Simulation summary

PBE0-D3(BJ)//ωB97X-D3(BJ) run on gas-phase dissociative ionization e⁻ + AlH3(SMe2) → AlH2(SMe2)⁺ + H + 2 e⁻ (remark: not checked against measurements) finished: thermochemical threshold energy at 0 K = 9.04 eV
transition-state theory on ωB97M-V//r2SCAN+rVV10 run on amorphous Al2O3 film surface with an areal OH density of 7.2/nm², reaction nPrCOOH → C4H7O2* + H* (nPrCOOH = butanoic acid), lateral cell area 1.11 nm², under 10 Pa of gas (remark: r2SCAN+rVV10 missed its lab check on sticking probabilities; one patch of a glass that a learned potential made; other bonds change too; the product can fall back, so it assumes a further step that takes 1 s; the slab has a lower form) finished: log10 of the net rate per site in s⁻¹, ignoring competing reactions (150 °C) = 1.6, log10 of the net rate per site in s⁻¹, ignoring competing reactions (250 °C) = 0.6, log10 of the net rate per site in s⁻¹, ignoring competing reactions (350 °C) = -1.8, log10 of the net rate per site in s⁻¹, ignoring competing reactions (450 °C) = -3.6
r2SCAN+rVV10 run on anatase-type TiO2 with Ti-site co-doping by 1 Ba and 2 Ta per 8 formula units, minimum-energy configuration among those examined, symmetry P2, at zero applied stress (remark: not checked against measurements) finished: mean bond length of Ti = 1.914 Å, effective coordination number of Ti = 5.2, mean bond length of Ta = 1.973 Å, effective coordination number of Ta = 5.9, mean bond length of Ba = 2.598 Å, effective coordination number of Ba = 6
ωB97X-D3(BJ) run on gaseous GeMe3(StBu)⁻, doublet, anion of: (tert-butanethiolato)trimethylgermane (remark: the ion is at best metastable) finished: highest Hirshfeld spin population on one methyl ligand = 0.17, Hirshfeld spin population on the tert-butanethiolato ligand = 0.35
scalar-relativistic r2SCAN run on single gas-phase pair of neutral Ni and Se atoms, sign convention: + for a positive Se end, state: lowest found finished: dipole moment (0.25 Å apart) = 0.36 D, dipole moment (0.3 Å apart) = 0.36 D, dipole moment (0.35 Å apart) = 1.04 D, dipole moment (0.4 Å apart) = 1.33 D, dipole moment (0.45 Å apart) = 3.82 D, dipole moment (0.5 Å apart) = 5.53 D
RPBE + Boltzmann transport run on B2 BeCu (remark: the same calculation in r2SCAN missed its lab check) finished: phonon-limited resistivity at 295 K = 4.40 μΩ cm, phonon-limited resistivity at 373 K = 5.89 μΩ cm, phonon-limited resistivity at 673 K = 11.3 μΩ cm
r²SCAN run on monoclinic HfO2(010) sandwiched between TiN(001) electrodes, added F atom (bonded to 2 Hf at 2.18 to 2.23 Å with an angle of 102°; 4.4 Å into the monoclinic HfO2(010) from the electrode's outer plane) at F on O's site (4.4 Å into the monoclinic HfO2(010) from the electrode's outer plane) in a stack (remark: one small model of the interface; the stack has a lower, rebuilt form; includes a wider rearrangement of the stack) finished: Bader charge of F (ground state) = -0.81 e
B3LYP-D4/C-PCM with 12 explicit outer waters run on [Ru(CH4N2S)(H2O)5]3+ (solvent: water), octahedral, doublet, ligand bound by 1 S; ligand, in any protonation state: thiourea finished: mean bond length from Ru to the ligand's S = 2.306 Å, mean bond length from Ru to water = 2.084 Å, number of hydrogen bonds donated to the outer waters = 10, number of hydrogen bonds accepted from the outer waters = 0.00
ωB97M-V//ωB97X-D3(BJ) run on gaseous FeCl2(CO)4⁻, anion of: tetracarbonyldichloroiron finished: ground-state spin multiplicity = 2
HSE06 on r2SCAN geometries run on amorphous indium gallium zinc oxide with an atomic ratio of In:Ga:Zn = 1:1:4, Zn atom (bonded to 4 O; 2.73 Å from the defect) at interstitial H (charge +1; as a hydroxyl; nearest metals Zn at 2.5 Å, Zn at 2.5 Å, In at 2.6 Å, Zn at 2.7 Å and In at 2.7 Å) (remark: such values missed their lab check; a learned potential made the glass; includes a lasting rearrangement of the glass) finished: quadrupole coupling C_Q of ⁶⁷Zn = -8.6 MHz
a collision-limit estimate on CCSD(T)//PBE0-D3(BJ) run on gas-phase reaction ZrF(OMe)3 → Zr(OMe)3 + F (remark: not checked against measurements) finished: log10 of an upper bound on the high-pressure rate constant in s⁻¹ (200 °C) = -53.0, log10 of an upper bound on the high-pressure rate constant in s⁻¹ (300 °C) = -40.6, log10 of an upper bound on the high-pressure rate constant in s⁻¹ (400 °C) = -31.9
ωB97M-V//r2SCAN+rVV10 run on HBr on fluorinated monoclinic ZrO2(-111) with 18.0 F/nm², 0.75 intact molecules per nm² (remark: not checked against measurements; the surface is metastable, as it has a lower form) finished: adsorption energy (negative if bound) = -0.39 eV